{"formula": "tetragonal CuMg2GaS4", "sg": "I-42m", "case": "Li_{Mg}", "xc": "r2SCAN with HSE06 band edges", "remark": "further charges may be stable", "emission FWHM at 300 K for electron capture in charge state 0 [eV]": 0.27}
{"formula": "scheelite-type LuVO4", "sg": "I4_1/a", "case": "Si_{V}", "xc": "r2SCAN with HSE06 band edges", "remark": "further charges may be stable", "emission FWHM at 300 K for electron capture in charge state 0 [eV]": 0.67}
{"formula": "marcasite-type OsTe2", "case": "Br_{Te}", "xc": "r2SCAN with HSE06 band edges", "PL FWHM (300 K, hole capture, initial charge 0) [eV]": 0.22}
{"formula": "orthorhombic HfO2", "sg": "Pca2_1", "case": "Sn_{Hf}", "xc": "r2SCAN with HSE06 band edges", "remark": "further charges may be stable", "PL FWHM (300 K, hole capture, initial charge -2) [eV]": 0.68}
{"formula": "trigonal Hf2N2S", "sg": "P-3m1", "case": "Fe_{Hf}", "xc": "r2SCAN with HSE06 band edges", "remark": "further charges may be stable", "emission FWHM at 300 K for electron capture in charge state 0 [eV]": 0.50}
{"formula": "NdOCl", "sg": "P4/nmm", "case": "O on Cl's site", "xc": "r2SCAN with HSE06 band edges", "emission FWHM at 300 K for electron capture in charge state 0 [eV]": 0.65}
{"formula": "perovskite LaRhO3", "case": "C_{O}, on the 4c site with fractional coordinates (0.48, 0.25, 0.6)", "xc": "r2SCAN with HSE06 band edges", "remark": "further charges may be stable", "PL FWHM (300 K, hole capture, initial charge 0) [eV]": 0.36}
{"formula": "monoclinic Ag2Al2Te3S", "sg": "C2", "case": "V_{S}", "xc": "r2SCAN+rVV10 with HSE06 band edges", "PL FWHM (300 K, hole capture, initial charge -1) [eV]": 0.25}